DFT results

[RPBE] Ag at the Σ11 (332)[1-10] symmetric tilt grain boundary in fcc Cu, 0.83 solute atoms per nm² (remark: the same calculation in r2SCAN missed its lab check): segregation energy at the most favorable segregation site, referenced to the lowest-energy bulk Cu site (negative means segregation is favorable) = -0.39 eV